gas-phase dissociation BMeF2 → BF2 + CH3 | PBE0-D3(BJ)//ωB97X-D3(BJ) (remark: not checked against measurements) | BDE(0 K): 4.57 eV
dissociation of gaseous FeH(CO)3 into FeH(CO)2 and CO | ωB97M-V//ωB97X-D3(BJ) (remark: not checked against measurements; far from the other functionals; a ground state's spin is unsure) | BDE(0 K): 1.30 eV